{"compound": "rhombohedral ScSb3Se3Te3", "space_group": "R3m", "method": "optB88-vdW", "calculated energy band gap [eV]": 0.68}
{"compound": "InP (indium phosphide)", "method": "r2SCAN", "calculated energy band gap [eV]": 1.04, "lab value": "band gap 1.35 eV (sphalerite, at Γ)"}
{"compound": "SnSi11", "space_group": "Cm", "system": "-2.25% uniaxial strain along [001], other dimensions held", "method": "LDA", "calculated energy band gap [eV]": 0.33}
{"compound": "monoclinic HfO2", "space_group": "P21/c", "system": "+1.6% uniaxial strain along [010]", "method": "r2SCAN", "calculated energy band gap [eV]": 4.53, "lab value": "unstrained HfO2 (monoclinic, P21/c): band gap 5.7 eV"}
{"compound": "half-Heusler CoTiAs", "system": "at 2.5 gigapascals", "method": "PBEsol", "calculated energy band gap [eV]": 1.36}
{"compound": "2H-gallium arsenide", "method": "GW (G0W0@PBE)", "calculated energy band gap [eV]": 0.92, "lab value": "GaAs (F-43m): band gap 1.42 eV (300 K, bulk)"}
{"compound": "HfTi7Si8", "space_group": "Pm", "system": "-4.5% biaxial strain in the (001) plane", "method": "PBEsol", "calculated energy band gap [eV]": 0.00}
{"compound": "orthorhombic NbRuO4", "space_group": "Cmmm", "method": "HSEsol", "calculated energy band gap [eV]": 0.00}
{"compound": "tetragonal Cu2La2SrO6", "space_group": "I4/mmm", "method": "revTPSS", "calculated energy band gap [eV]": 0.00}
{"compound": "trigonal Ga6AsN5", "space_group": "P31m", "system": "+2.4% isotropic strain within the (0001) plane", "method": "HSE06@PBE", "calculated energy band gap [eV]": 1.85}
{"compound": "tetragonal In2NSb", "space_group": "P4/mmm", "method": "PBE", "calculated energy band gap [eV]": 0.00}
{"compound": "As2Te3", "system": "sheet", "method": "HSE06@PBE", "calculated energy band gap [eV]": 0.95}